Computed values

| Compound | Space group | Method | Reciprocal of the direction-averaged inverse hole effective mass [m₀] | Largest local spin magnetic moment μ_spin [μB] | Median of the optical transition energies [eV] |
|---|---|---|---|---|---|
| MnO2Se2Sr2Zn | P3m1 | DFT (r2SCAN) | 0.543 | 4.362 | 6.613 |